DFT results

r²SCAN run on VAlAsO (P4/nmm) finished: reflectivity at 450 nm = 44 %, reflectivity at 550 nm = 51 %, reflectivity at 633 nm = 44 %, reflectivity at 650 nm = 43 %
r²SCAN run on La3Zn3Ge (Imm2) finished: net magnetization = 0.00 μB per atom